Formula & Space group & System & Method & Remark & Principal ²⁹Si hyperfine value (smallest in size) [MHz] & Principal ²⁹Si hyperfine value (middle in size) [MHz] & Principal ²⁹Si hyperfine value (largest in size) [MHz] \\
\hline
β-Si$_{3}$N$_{4}$ & - & substitutional Nb impurity at the Si site, charge -1, spin 1, about Cs symmetry, nucleus: Si with 4 N at 1.67 to 1.73 Å, 3.18 Å from the atom with the most spin & DFT-HSE06 & the isotropic part lacks core polarization & -15.6 & -15.7 & -19.2 \\
4H-SiC & P6$_{3}$mc & substitutional vanadium impurity at the Si site, 4H polytype, charge -1, spin 1, on the quasi-cubic site of Si, about C3v symmetry, nucleus: Si with 4 C at 1.88 to 1.90 Å, 4.39 Å from the atom with the most spin, mean of 3 alike & DFT-HSE06 & the isotropic part lacks core polarization & -0.55 & -0.56 & -1.08 \\
α-quartz SiO2 & P3221 & Hg on Si's site, charge -1, spin 1/2, about C2 symmetry, nucleus: Si with 4 O at 1.59 to 1.63 Å, 3.21 Å from the atom with the most spin, mean of 2 alike & DFT-HSE06 & the isotropic part lacks core polarization & 5.55 & 7.57 & 7.87 \\
zinc-blende SiGe & F$\bar{4}$3m & substitutional Au impurity at the Si site, an ordered alloy, charge 0, spin 1/2, about Cs symmetry, nucleus: Si with 4 Ge at 2.35 to 2.40 Å, 4.78 Å from the atom with the most spin & DFT-HSE06 & not the lowest state that a search found; the ground state is unsure; sensitive to the k-mesh; rough, as it's sensitive to the k-mesh; the isotropic part lacks core polarization & 7.09 & 7.35 & 12.6 \\
diamond cubic Si & Fd-3m & Zn on Si's site next to interstitial Cr, charge 0, spin 2, about Cs symmetry, nucleus: Si with 4 Si at 2.33 to 2.36 Å, 4.88 Å from the atom with the most spin & DFT-HSE06 & the isotropic part lacks core polarization & -8.52 & -8.54 & -10.8 \\
Si2N2O & Cmc21 & C on N's site next to N on O's site, charge +1, spin 1/2, about C1 symmetry, nucleus: Si with 1 O at 1.64 Å, 2 N at 1.70 to 1.71 Å and 1 C at 2.02 Å, 3.15 Å from the atom with the most spin & DFT-HSE06 & the isotropic part lacks core polarization & -60.3 & -60.9 & -91.0 \\